## Y4InAlO (Cmcm)
DFT (r2SCAN) results
remark: metallic, and in good metals electrons carry most of the heat
ratio of bulk to shear moduli (K/G): 1.66
longitudinal wave velocity: 5.07 km s⁻¹
transverse sound velocity: 2.93 km s⁻¹
average speed of sound: 3.25 km s⁻¹
Debye temperature: 333 K
theoretical minimum κ_L: 0.72 W/m·K

## monoclinic Ca8Au2Al (C2/m, #12)
DFT (r2SCAN) results
formation enthalpy: -0.36 eV/atom

## Hf4CuAu (P4/mmm)
DFT (r2SCAN) results
remark: metallic, and in good metals electrons carry most of the heat
ratio of bulk to shear moduli (K/G): 2.22
longitudinal wave velocity: 3.92 km s⁻¹
transverse sound velocity: 2.08 km s⁻¹
average speed of sound: 2.32 km s⁻¹
Debye temperature: 257 K
theoretical minimum κ_L: 0.62 W/m·K

## orthorhombic Sc3PdGa2AlGe2 (Amm2, #38)
DFT (r2SCAN) results
3d-projected local density of states at the Fermi level per eV per scandium atom: 0.64
4d-projected local density of states at the Fermi level per eV per palladium atom: 0.22
4s-projected local density of states at the Fermi level per eV per gallium atom: 0.054
4p-projected local density of states at the Fermi level per eV per gallium atom: 0.21
3p-projected local density of states at the Fermi level per eV per aluminum atom: 0.16
4s-projected local density of states at the Fermi level per eV per germanium atom: 0.025

## cubic Ti3PdO (Pm-3m, #221)
DFT (r2SCAN) results
Fermi-level density of states: 0.76 per eV per atom

## rhombohedral Sc3MgZn8 (R3m, #160)
DFT (r2SCAN) results
remark: metallic, and in good metals electrons carry most of the heat
ratio of bulk to shear moduli (K/G): 1.69
longitudinal wave velocity: 5.22 km s⁻¹
transverse sound velocity: 3.00 km s⁻¹
average speed of sound: 3.34 km s⁻¹
Debye temperature: 391 K
theoretical minimum κ_L: 0.97 W/m·K

## cubic Hf6SnSb (Pm-3, #200)
DFT (r2SCAN) results
elastic modulus c11: 236 GPa
elastic modulus c12: 58.0 GPa
elastic modulus c44: 18.8 GPa

## rhombohedral BaCa(SeO4)2 (R-3, #148)
hybrid DFT (HSE06) results
calculated energy band gap: 6.09 eV